formula & symmetry & system & method & remark & result & experimental value \\
\hline
delafossite TaCuN$_2$ & R$\bar{3}$m & -1% uniaxial strain along [1-100] & DFT-PBE & doubtful & electron band mass 0.32 m_e & - \\
trigonal AlAg$_2$Co$_2$As & P3m1 & +1.5% uniaxial strain along [0001] & PET-OMat-S (machine-learned potential) & - & atomic volume 15 Å3/atom & - \\
rhombohedral GeSi$_2$C$_2$ & R3m & - & LAK & - & DOS near E$_F$ (about ±0.2 eV) 0.119 states/eV per atom & - \\
KTaO3 & Pm-3m & -1% biaxial strain in the (001) plane & DFT-PBE & - & calculated energy band gap 2.1 eV & unstrained KTaO3 (Pm-3m): band gap = 3.4 eV \\
rhombohedral C & R$\bar{3}$m & -1% uniaxial strain along [11-20] & GFN1-xTB (tight binding) & - & calculated energy band gap 0.0 eV & unstrained C (diamond, Fd-3m): band gap = 5.5 eV (300 K) \\
tetragonal PdPtFe$_2$ & P4/mmm & -2% biaxial strain in the (100) plane & DFT-PBE & - & atomic volume 14 Å3/atom & - \\
rhombohedral PdCoRu$_2$Si$_8$ & R3m & - & vdW-DF-C09 & - & formation energy -0.3 eV/atom & - \\
trigonal GeSi$_2$ & P$\bar{3}$m1 & +1.2% biaxial strain in the (0001) plane & MACE-MPA-0 (machine-learned potential) & without LO-TO splitting & maximum zone-center phonon frequency (no LO-TO splitting) 411 cm⁻¹ & - \\